Computed values

r²SCAN gives Zn migration by the interstitial mechanism in 4H-SiC (space group P63mc) (path: the lowest for long-range travel within one plane, charge +2) (remark: not checked against measurements) a ΔP_min, lowest principal value of the transition-state elastic dipole tensor less the orientational average of the ground-state one (P > 0 for expansion) of -6.1 eV, a ΔP_2 (ΔP_1 ≤ ΔP_2 ≤ ΔP_3), principal values of the saddle-point elastic dipole minus the orientation-averaged ground-state dipole, positive = expansive of -1.6 eV and a highest principal value of the activation elastic dipole tensor (saddle point minus orientation-averaged ground state, positive for expansion) of 12.4 eV.